Task: estimate the PBEsol on rescaled r²SCAN geometries result for a freestanding 1.68-nm-diameter nanowire oriented along the [100] direction of Cu (Fm$\bar{3}$m, #225) (69 atoms/cell, 300 K, I ∥ wire axis) (remark: not checked against measurements; the k-mesh may miscount a channel).
Answer: Sharvin conductance at a Fermi-level offset of -0.2 eV 26.9 G₀, Sharvin conductance at a Fermi-level offset of -0.1 eV 26.6 G₀, Sharvin conductance at a Fermi-level offset of +0.1 eV 27.6 G₀ and Sharvin conductance at a Fermi-level offset of +0.2 eV 28.4 G₀

Q: What does PBEsol on rescaled r²SCAN geometries give for a free-standing 1.2 nm diameter [110] nanowire of RuAl (Pm-3m) (36 atoms per repeat, as Al18Ru18, 300 K, current along the wire) (remark: not checked against measurements; functionals differ widely on its moments)?
A: The conductance in the ballistic limit is 6.17 G₀, the ballistic conductance per unit area is 0.424 ×10¹⁵ S/m², the (G$_{bal}$/A)/(G$_{bal}$/A)_bulk is 0.310, the conductivity ratio σ/σ$_{bulk}$ assuming equal, constant relaxation times is 0.0901 and the ratio of majority-spin to total ballistic conductance is 50 %.

Q: What does RPBE on rescaled r²SCAN geometries give for a freestanding 1.09-nm-diameter nanowire oriented along the [100] direction of NiSi (Pnma, #62) (wire stoichiometry Ni$_{20}$Si$_{20}$, 40 atoms in the 1D unit cell, temperature 300 K, axial current flow) (remark: not checked against measurements; partly reconstructed from the ideal cut)?
A: The Sharvin conductance at a Fermi-level offset of -0.2 eV is 3.22 G₀, the Sharvin conductance at a Fermi-level offset of -0.1 eV is 3.84 G₀, the Sharvin conductance at a Fermi-level offset of +0.1 eV is 4.13 G₀ and the Sharvin conductance at a Fermi-level offset of +0.2 eV is 3.78 G₀.

Q: What does r2SCAN give for a free-standing 0.8 nm diameter [2-1-10] nanowire of Ru (P63/mmc) (10 atoms per repeat, 300 K, current along the wire) (remark: not checked against measurements; magnetic here, unlike the bulk, perhaps spuriously; functionals differ widely on its moments)?
A: The conductance in the ballistic limit is 8.90 G₀, the ballistic conductance per unit area is 1.38 ×10¹⁵ S/m², the (G$_{bal}$/A)/(G$_{bal}$/A)_bulk is 0.945, the conductivity ratio σ/σ$_{bulk}$ assuming equal, constant relaxation times is 0.558 and the ratio of majority-spin to total ballistic conductance is 52 %.

Task: estimate the RPBE on rescaled r²SCAN geometries result for a freestanding 0.44-nm-diameter nanowire oriented along the [111] direction of Ir (Fm$\bar{3}$m, #225) (7 atoms/cell, 300 K, I ∥ wire axis) (remark: not checked against measurements; gapped, so only thermal carriers conduct and the value is very unsure).
Answer: conductance in the ballistic limit 0.226 G₀, ballistic conductance per unit area 0.115 ×10¹⁵ S/m², (G$_{bal}$/A)/(G$_{bal}$/A)_bulk 0.0611, conductivity ratio σ/σ$_{bulk}$ assuming equal, constant relaxation times 0.0078 and ratio of majority-spin to total ballistic conductance 4.0 %

Q: What does r2SCAN give for a freestanding 0.78-nm-diameter nanowire oriented along the [100] direction of NbP (I4$_{1}$md, #109) (wire stoichiometry Nb$_{5}$P$_{5}$, 10 atoms in the 1D unit cell, temperature 300 K, axial current flow) (remark: not checked against measurements)?
A: The Sharvin conductance at a Fermi-level offset of -0.2 eV is 4.41 G₀, the Sharvin conductance at a Fermi-level offset of -0.1 eV is 2.47 G₀, the Sharvin conductance at a Fermi-level offset of +0.1 eV is 3.98 G₀ and the Sharvin conductance at a Fermi-level offset of +0.2 eV is 4.01 G₀.

Q: What does RPBE on rescaled r²SCAN geometries give for a freestanding 0.86-nm-diameter nanowire oriented along the [010] direction of PtSi (Pnma, #62) (wire stoichiometry Pt$_{7}$Si$_{7}$, 14 atoms in the 1D unit cell, temperature 300 K, axial current flow) (remark: not checked against measurements; partly reconstructed from the ideal cut)?
A: The conductance in the ballistic limit is 3.13 G₀, the ballistic conductance per unit area is 0.405 ×10¹⁵ S/m², the (G$_{bal}$/A)/(G$_{bal}$/A)_bulk is 0.953 and the conductivity ratio σ/σ$_{bulk}$ assuming equal, constant relaxation times is 0.549.

Task: estimate the r2SCAN result for a freestanding 0.83-nm-diameter nanowire oriented along the [2$\bar{1}$$\bar{1}$0] direction of MoP (P$\bar{6}$m2, #187) (wire stoichiometry Mo$_{6}$P$_{6}$, 12 atoms in the 1D unit cell, temperature 300 K, axial current flow) (remark: not checked against measurements; magnetic here, unlike the bulk, perhaps spuriously; functionals differ widely on its moments).
Answer: conductance in the ballistic limit 3.49 G₀, ballistic conductance per unit area 0.506 ×10¹⁵ S/m², (G$_{bal}$/A)/(G$_{bal}$/A)_bulk 0.844, conductivity ratio σ/σ$_{bulk}$ assuming equal, constant relaxation times 0.537 and ratio of majority-spin to total ballistic conductance 53 %

Q: What does PBEsol on rescaled r²SCAN geometries give for a free-standing 1.23 nm diameter [10-10] nanowire of TaN (P-6m2) (56 atoms per repeat, as Ta28N28, 300 K, current along the wire) (remark: not checked against measurements; the k-mesh may miscount a channel)?
A: The Sharvin conductance at a Fermi-level offset of -0.2 eV is 3.38 G₀, the Sharvin conductance at a Fermi-level offset of -0.1 eV is 3.09 G₀, the Sharvin conductance at a Fermi-level offset of +0.1 eV is 3.33 G₀ and the Sharvin conductance at a Fermi-level offset of +0.2 eV is 3.18 G₀.

Task: estimate the PBEsol on rescaled r²SCAN geometries result for a free-standing 0.6 nm diameter [2-1-10] nanowire of WC (P-6m2) (8 atoms per repeat, as W4C4, 300 K, current along the wire) (remark: not checked against measurements).
Answer: conductance in the ballistic limit 4.28 G₀, ballistic conductance per unit area 1.17 ×10¹⁵ S/m², (G$_{bal}$/A)/(G$_{bal}$/A)_bulk 3.85 and conductivity ratio σ/σ$_{bulk}$ assuming equal, constant relaxation times 3.88

Task: estimate the r2SCAN result for a freestanding 1.27-nm-diameter nanowire oriented along the [110] direction of Mo (Im$\bar{3}$m, #229) (36 atoms/cell, 300 K, I ∥ wire axis) (remark: not checked against measurements; the k-mesh may miscount a channel).
Answer: conductance in the ballistic limit 13.3 G₀, ballistic conductance per unit area 0.814 ×10¹⁵ S/m², (G$_{bal}$/A)/(G$_{bal}$/A)_bulk 0.708 and conductivity ratio σ/σ$_{bulk}$ assuming equal, constant relaxation times 0.263

Task: estimate the PBEsol + non-self-consistent spin-orbit coupling on rescaled r²SCAN geometries result for a freestanding 1.58-nm-diameter nanowire oriented along the [100] direction of PtAl (P2$_{1}$3, #198) (wire stoichiometry Al$_{33}$Pt$_{33}$, 66 atoms in the 1D unit cell, temperature 300 K, axial current flow) (remark: not checked against measurements; the k-mesh may miscount a channel).
Answer: Sharvin conductance at a Fermi-level offset of -0.2 eV 4.27 G₀, Sharvin conductance at a Fermi-level offset of -0.1 eV 4.05 G₀, Sharvin conductance at a Fermi-level offset of +0.1 eV 3.36 G₀ and Sharvin conductance at a Fermi-level offset of +0.2 eV 4.42 G₀

Q: What does PBEsol on rescaled r²SCAN geometries give for a free-standing 0.58 nm diameter [100] nanowire of RhAl (Pm-3m) (6 atoms per repeat, as Al3Rh3, 300 K, current along the wire) (remark: not checked against measurements)?
A: The conductance in the ballistic limit is 3.28 G₀, the ballistic conductance per unit area is 0.960 ×10¹⁵ S/m², the (G$_{bal}$/A)/(G$_{bal}$/A)_bulk is 1.99 and the conductivity ratio σ/σ$_{bulk}$ assuming equal, constant relaxation times is 1.43.

Task: estimate the PBEsol on rescaled r²SCAN geometries result for a freestanding 1.51-nm-diameter nanowire oriented along the [100] direction of Al (Fm$\bar{3}$m, #225) (45 atoms/cell, 300 K, I ∥ wire axis) (remark: not checked against measurements).
Answer: conductance in the ballistic limit 25.9 G₀, ballistic conductance per unit area 1.11 ×10¹⁵ S/m², (G$_{bal}$/A)/(G$_{bal}$/A)_bulk 0.715 and conductivity ratio σ/σ$_{bulk}$ assuming equal, constant relaxation times 0.613

Q: What does RPBE on rescaled r²SCAN geometries give for a freestanding 1.26-nm-diameter nanowire oriented along the [100] direction of WSi$_{2}$ (I4/mmm, #139) (wire stoichiometry W$_{10}$Si$_{20}$, 30 atoms in the 1D unit cell, temperature 300 K, axial current flow) (remark: not checked against measurements)?
A: The conductance in the ballistic limit is 5.48 G₀, the ballistic conductance per unit area is 0.332 ×10¹⁵ S/m², the (G$_{bal}$/A)/(G$_{bal}$/A)_bulk is 2.54 and the conductivity ratio σ/σ$_{bulk}$ assuming equal, constant relaxation times is 0.935.

Task: estimate the r2SCAN result for a freestanding 0.63-nm-diameter nanowire oriented along the [110] direction of Ta (Im$\bar{3}$m, #229) (8 atoms/cell, 300 K, I ∥ wire axis) (remark: not checked against measurements; magnetic here, unlike the bulk, perhaps spuriously; functionals differ widely on its moments; its moments gain little, and may vanish with more k-points; very sensitive to the Fermi level).
Answer: conductance in the ballistic limit 2.13 G₀, ballistic conductance per unit area 0.533 ×10¹⁵ S/m², (G$_{bal}$/A)/(G$_{bal}$/A)_bulk 0.313, conductivity ratio σ/σ$_{bulk}$ assuming equal, constant relaxation times 0.170 and ratio of majority-spin to total ballistic conductance 46 %

Q: What does r²SCAN on rescaled PBEsol geometries give for a freestanding 1.72-nm-diameter nanowire oriented along the [110] direction of Pt (Fm$\bar{3}$m, #225) (43 atoms/cell, 300 K, I ∥ wire axis) (remark: not checked against measurements; the k-mesh may miscount a channel)?
A: The Sharvin conductance at a Fermi-level offset of -0.2 eV is 39.8 G₀, the Sharvin conductance at a Fermi-level offset of -0.1 eV is 41.5 G₀, the Sharvin conductance at a Fermi-level offset of +0.1 eV is 38.6 G₀ and the Sharvin conductance at a Fermi-level offset of +0.2 eV is 34.6 G₀.

Task: estimate the PBEsol on rescaled r²SCAN geometries result for a free-standing 1.52 nm diameter [110] nanowire of Au (Fm-3m) (30 atoms per repeat, 300 K, current along the wire) (remark: not checked against measurements).
Answer: Sharvin conductance at a Fermi-level offset of -0.2 eV 22.1 G₀, Sharvin conductance at a Fermi-level offset of -0.1 eV 21.6 G₀, Sharvin conductance at a Fermi-level offset of +0.1 eV 21.2 G₀ and Sharvin conductance at a Fermi-level offset of +0.2 eV 20.8 G₀

Task: estimate the PBEsol on rescaled r²SCAN geometries result for a freestanding 1.72-nm-diameter nanowire oriented along the [001] direction of CuAl$_{2}$ (I4/mcm, #140) (wire stoichiometry Al$_{52}$Cu$_{26}$, 78 atoms in the 1D unit cell, temperature 300 K, axial current flow) (remark: not checked against measurements; the k-mesh may miscount a channel).
Answer: Sharvin conductance at a Fermi-level offset of -0.2 eV 13.9 G₀, Sharvin conductance at a Fermi-level offset of -0.1 eV 12.3 G₀, Sharvin conductance at a Fermi-level offset of +0.1 eV 12.9 G₀ and Sharvin conductance at a Fermi-level offset of +0.2 eV 12.1 G₀

Q: What does RPBE on rescaled r²SCAN geometries give for a free-standing 0.46 nm diameter [2-1-10] nanowire of VSi2 (P6222) (6 atoms per repeat, as V2Si4, 300 K, current along the wire) (remark: not checked against measurements; its moments gain little, and may vanish with more k-points; gapped, so only thermal carriers conduct and the value is very unsure)?
A: The conductance in the ballistic limit is 0.0098 G₀, the ballistic conductance per unit area is 0.0045 ×10¹⁵ S/m², the (G$_{bal}$/A)/(G$_{bal}$/A)_bulk is 0.0108 and the conductivity ratio σ/σ$_{bulk}$ assuming equal, constant relaxation times is 0.0078.

Q: What does RPBE on rescaled r²SCAN geometries give for a freestanding 0.57-nm-diameter nanowire oriented along the [110] direction of IrAl (Pm$\bar{3}$m, #221) (wire stoichiometry Al$_{4}$Ir$_{4}$, 8 atoms in the 1D unit cell, temperature 300 K, axial current flow) (remark: not checked against measurements; gapped, so only thermal carriers conduct and the value is very unsure)?
A: The conductance in the ballistic limit is 0.154 G₀, the ballistic conductance per unit area is 0.0460 ×10¹⁵ S/m², the (G$_{bal}$/A)/(G$_{bal}$/A)_bulk is 0.143 and the conductivity ratio σ/σ$_{bulk}$ assuming equal, constant relaxation times is 0.0322.

Task: estimate the RPBE on rescaled r²SCAN geometries result for a free-standing 0.45 nm diameter [010] nanowire of TiSi (Pnma) (4 atoms per repeat, as Ti2Si2, 300 K, current along the wire) (remark: not checked against measurements; a lower magnetic state may have been missed).
Answer: conductance in the ballistic limit 1.55 G₀, ballistic conductance per unit area 0.726 ×10¹⁵ S/m², (G$_{bal}$/A)/(G$_{bal}$/A)_bulk 2.88, conductivity ratio σ/σ$_{bulk}$ assuming equal, constant relaxation times 4.53 and ratio of majority-spin to total ballistic conductance 36 %

Task: estimate the r2SCAN result for a freestanding 0.56-nm-diameter nanowire oriented along the [111] direction of Rh (Fm$\bar{3}$m, #225) (12 atoms/cell, 300 K, I ∥ wire axis) (remark: not checked against measurements; a lower magnetic state may have been missed; magnetic here, unlike the bulk, perhaps spuriously; another spin state competes).
Answer: conductance in the ballistic limit 2.96 G₀, ballistic conductance per unit area 0.915 ×10¹⁵ S/m², (G$_{bal}$/A)/(G$_{bal}$/A)_bulk 0.414, conductivity ratio σ/σ$_{bulk}$ assuming equal, constant relaxation times 0.316 and ratio of majority-spin to total ballistic conductance 34 %

Task: estimate the RPBE on rescaled r²SCAN geometries result for a freestanding 0.58-nm-diameter nanowire oriented along the [100] direction of TiSi$_{2}$ (Fddd, #70) (a < b < c setting, 9 atoms per wire unit cell, composition Ti$_{3}$Si$_{6}$, T = 300 K, transport along the wire axis) (remark: not checked against measurements; partly reconstructed from the ideal cut).
Answer: Sharvin conductance at a Fermi-level offset of -0.2 eV 0.819 G₀, Sharvin conductance at a Fermi-level offset of -0.1 eV 0.604 G₀, Sharvin conductance at a Fermi-level offset of +0.1 eV 1.07 G₀ and Sharvin conductance at a Fermi-level offset of +0.2 eV 1.87 G₀

Q: What does PBEsol + non-self-consistent spin-orbit coupling on rescaled r²SCAN geometries give for a freestanding 0.49-nm-diameter nanowire oriented along the [100] direction of TaP (I4$_{1}$md, #109) (wire stoichiometry Ta$_{2}$P$_{2}$, 4 atoms in the 1D unit cell, temperature 300 K, axial current flow) (remark: not checked against measurements; gapped, so only thermal carriers conduct and the value is very unsure)?
A: The conductance in the ballistic limit is 0.649 G₀, the ballistic conductance per unit area is 0.269 ×10¹⁵ S/m², the (G$_{bal}$/A)/(G$_{bal}$/A)_bulk is 7.51 and the conductivity ratio σ/σ$_{bulk}$ assuming equal, constant relaxation times is 3.14.

Task: estimate the r2SCAN result for a free-standing 0.48 nm diameter [111] nanowire of TiN (Fm-3m) (14 atoms per repeat, as Ti7N7, 300 K, current along the wire) (remark: not checked against measurements; magnetic here, unlike the bulk, perhaps spuriously; another spin state competes; very sensitive to the Fermi level).
Answer: conductance in the ballistic limit 0.495 G₀, ballistic conductance per unit area 0.212 ×10¹⁵ S/m², (G$_{bal}$/A)/(G$_{bal}$/A)_bulk 0.161, conductivity ratio σ/σ$_{bulk}$ assuming equal, constant relaxation times 0.0401 and ratio of majority-spin to total ballistic conductance 70 %

Q: What does PBEsol give for a freestanding 0.58-nm-diameter nanowire oriented along the [0001] direction of Co (P6$_{3}$/mmc, #194) (10 atoms/cell, 300 K, I ∥ wire axis) (remark: not checked against measurements; a lower magnetic state may have been missed)?
A: The Sharvin conductance at a Fermi-level offset of -0.2 eV is 4.21 G₀, the Sharvin conductance at a Fermi-level offset of -0.1 eV is 5.07 G₀, the Sharvin conductance at a Fermi-level offset of +0.1 eV is 5.26 G₀ and the Sharvin conductance at a Fermi-level offset of +0.2 eV is 5.96 G₀.

Task: estimate the PBEsol + non-self-consistent spin-orbit coupling on rescaled r²SCAN geometries result for a free-standing 0.46 nm diameter [100] nanowire of Ag (Fm-3m) (4 atoms per repeat, 300 K, current along the wire) (remark: not checked against measurements).
Answer: Sharvin conductance at a Fermi-level offset of -0.2 eV 2.97 G₀, Sharvin conductance at a Fermi-level offset of -0.1 eV 3.00 G₀, Sharvin conductance at a Fermi-level offset of +0.1 eV 3.01 G₀ and Sharvin conductance at a Fermi-level offset of +0.2 eV 3.03 G₀

Task: estimate the PBEsol on rescaled r²SCAN geometries result for a freestanding 0.62-nm-diameter nanowire oriented along the [100] direction of W (Im$\bar{3}$m, #229) (6 atoms/cell, 300 K, I ∥ wire axis) (remark: not checked against measurements; very sensitive to the Fermi level).
Answer: conductance in the ballistic limit 5.25 G₀, ballistic conductance per unit area 1.36 ×10¹⁵ S/m², (G$_{bal}$/A)/(G$_{bal}$/A)_bulk 1.37 and conductivity ratio σ/σ$_{bulk}$ assuming equal, constant relaxation times 0.686

Q: What does RPBE on rescaled r²SCAN geometries give for a freestanding 0.61-nm-diameter nanowire oriented along the [110] direction of NiAl (Pm$\bar{3}$m, #221) (wire stoichiometry Al$_{5}$Ni$_{5}$, 10 atoms in the 1D unit cell, temperature 300 K, axial current flow) (remark: not checked against measurements; functionals differ widely on its moments; its moments gain little, and may vanish with more k-points)?
A: The Sharvin conductance at a Fermi-level offset of -0.2 eV is 3.66 G₀, the Sharvin conductance at a Fermi-level offset of -0.1 eV is 3.65 G₀, the Sharvin conductance at a Fermi-level offset of +0.1 eV is 4.61 G₀ and the Sharvin conductance at a Fermi-level offset of +0.2 eV is 4.04 G₀.

Task: estimate the RPBE on rescaled r²SCAN geometries result for a freestanding 0.6-nm-diameter nanowire oriented along the [111] direction of Mo$_{3}$Al (Pm$\bar{3}$n, #223) (wire stoichiometry Al$_{4}$Mo$_{12}$, 16 atoms in the 1D unit cell, temperature 300 K, axial current flow) (remark: not checked against measurements; functionals differ widely on its moments; its moments gain little, and may vanish with more k-points).
Answer: Sharvin conductance at a Fermi-level offset of -0.2 eV 1.04 G₀, Sharvin conductance at a Fermi-level offset of -0.1 eV 0.878 G₀, Sharvin conductance at a Fermi-level offset of +0.1 eV 0.597 G₀ and Sharvin conductance at a Fermi-level offset of +0.2 eV 1.07 G₀

Task: estimate the RPBE on rescaled r²SCAN geometries result for a free-standing 0.47 nm diameter [001] nanowire of RhSi (Pnma) (8 atoms per repeat, as Rh4Si4, 300 K, current along the wire) (remark: not checked against measurements; partly reconstructed from the ideal cut).
Answer: Sharvin conductance at a Fermi-level offset of -0.2 eV 1.83 G₀, Sharvin conductance at a Fermi-level offset of -0.1 eV 0.481 G₀, Sharvin conductance at a Fermi-level offset of +0.1 eV 0.478 G₀ and Sharvin conductance at a Fermi-level offset of +0.2 eV 1.62 G₀